Computed values

tetragonal K2MgSiSe4 (I-42m, no. 121) / G₀W₀@r²SCAN, before the exciton / calculated band gap by G0W0, before the exciton: 4.52 eV
monoclinic Y(BH4)Br2 (C2/c, no. 15) / G₀W₀@r²SCAN, before the exciton / calculated band gap by G0W0, before the exciton: 6.22 eV
triclinic K2Si5S11 (P1, no. 1) / G₀W₀@r²SCAN, before the exciton / calculated band gap by G0W0, before the exciton: 4.27 eV
hexagonal YHBr2 (P63/mmc, no. 194) / G₀W₀@r²SCAN, before the exciton / calculated band gap by G0W0, before the exciton: 5.58 eV
monoclinic LiBeBO3 (Cc, no. 9) / G₀W₀@r²SCAN, before the exciton / calculated band gap by G0W0, before the exciton: 11.34 eV
cubic NaAsF6 (Fm-3m, no. 225) / G₀W₀@r²SCAN, before the exciton / calculated band gap by G0W0, before the exciton: 11.71 eV
Ca2P2S6 (P21/c) / G₀W₀@r²SCAN, before the exciton / calculated band gap by G0W0, before the exciton: 4.93 eV
tetragonal NaLi2TaTe4 (P-42m, no. 111) / G₀W₀@r²SCAN, before the exciton / calculated band gap by G0W0, before the exciton: 3.36 eV
Rb2CaMgH6 (Fm-3m) / G₀W₀@r²SCAN, before the exciton / calculated band gap by G0W0, before the exciton: 6.08 eV
cubic MgI2 (Fd-3m, no. 227) / G₀W₀@r²SCAN, before the exciton / calculated band gap by G0W0, before the exciton: 5.46 eV
β-LiGaO2 / G₀W₀@r²SCAN, before the exciton / calculated band gap by G0W0, before the exciton: 6.20 eV